Computed values

When the reaction SiH3CH3(g) → SiH2CH3* + H* (dissociative adsorption) at two neighbouring atoms of a step's edge (bare Si and bare Si) on otherwise H-passivated Si(001)-2×1 surface with non-rebonded SB steps (in-plane supercell area 4.73 nm²) is calculated with transition-state theory on r2SCAN+rVV10 (remark: this method missed its lab check on barriers; a spin crossing wasn't calculated), the log10 of the rate of crossing the barrier in s⁻¹ (from the gas at 1 Torr, per free site, 400 °C) is 2.3, the log10 of the rate of crossing the barrier in s⁻¹ (from the gas at 1 Torr, per free site, 600 °C) is 2.2, the log10 of the rate of crossing the barrier in s⁻¹ (from the gas at 1 Torr, per free site, 800 °C) is 2.2, the log10 of the rate of crossing the barrier in s⁻¹ (from the gas at 1 Torr, per free site, 1000 °C) is 2.2, the log10 of the rate constant of crossing the barrier in s⁻¹ (from the adsorbed state, 400 °C) is 11.4 and the log10 of the rate constant of crossing the barrier in s⁻¹ (from the adsorbed state, 600 °C) is 11.6.
When the reaction O-H* + Si(nPr)Cl3 → O-Si(nPr)Cl2* + HCl (first ligand exchange) on amorphous SiO2 with an areal OH density of 4.1 groups/nm² (in-plane supercell area 1.45 nm²) is calculated with transition-state theory on rev-vdW-DF2//r2SCAN+rVV10 (remark: r2SCAN+rVV10 missed its lab check on barriers; a higher saddle may lie on the way; one patch of a glass that a learned potential made), the log10 of the rate of crossing the barrier in s⁻¹ (from the gas at 1 Torr, per free site, 100 °C) is -9.0, the log10 of the rate of crossing the barrier in s⁻¹ (from the gas at 1 Torr, per free site, 200 °C) is -7.4, the log10 of the rate of crossing the barrier in s⁻¹ (from the gas at 1 Torr, per free site, 300 °C) is -6.3, the log10 of the rate of crossing the barrier in s⁻¹ (from the gas at 1 Torr, per free site, 400 °C) is -5.6, the log10 of the rate constant of crossing the barrier in s⁻¹ (from the adsorbed state, 100 °C) is -5.2 and the log10 of the rate constant of crossing the barrier in s⁻¹ (from the adsorbed state, 200 °C) is -1.7.